Computed values

At the PBE0-D3(BJ)//ωB97X-D3(BJ) level, gaseous WOF (name: fluorooxotungsten) (remark: not checked against measurements; a ground state's spin is unsure) shows an adiabatic electron affinity of 1.60 eV and an anion vertical detachment energy of 1.75 eV.